Calculated properties

a free-standing (101) film of 4 cation layers cut from polar orthorhombic (Pca21) HfO2, polar axis c, 1×2 cell, with 1 × (O²⁻ added on the positive face and O²⁻ taken off on the negative face) per 73 Å² cell by r²SCAN+rVV10 (remark: not checked against measurements; the bare film is only metastable; it may have no barrier to the lower form; only metastable) -> total-energy difference from the pristine slab per charge pair introduced at the surfaces (negative = stabilizing) -0.686 eV, ionisation energy change ΔIE from the bare film (bulk band-edge reference, two-face average) 0.54 eV
a free-standing (111) film of 5 cation layers cut from cubic (Fm-3m) ZrO2, with 1 HF taken up on each face per 45 Å² cell by one-shot HSE06 on r²SCAN+rVV10 orbitals and geometries (remark: not checked against measurements; the film left that phase as it relaxed, and what it became depends on the search; the bare film was held to its symmetry) -> energy of adsorption on the initially bare film, per HF (negative when energetically favoured) -2.474 eV
unsupported (011) nanosheet comprising 8 cationic layers of orthorhombic Pca21-Hf₀.₅Zr₀.₅O₂, polar axis c, Hf and Zr in alternate planes, with 1 H2O taken up on each face per 37 Å² cell by PBEsol on r²SCAN+rVV10 geometries (remark: the same calculation in r2SCAN+rVV10 missed its lab check; includes the effect of the field from its faces' net charge; the bare film is only metastable; it may have no barrier to the lower form; only metastable) -> energy of adsorption on the initially bare film, per H₂O (negative when energetically favoured) -1.807 eV